Calculated properties

Calculations on Ag3Au3TaNbS8 in C222 with AM05 yield an alloy formation enthalpy from the P-4m2 parent compounds Ag6TaNbS8 and Au6TaNbS8 of 1.19 meV atom⁻¹. Calculations on O6 Si1 Sn1 Sr2 in P21, #4 with PBEsol yield a me* of 0.45 m₀.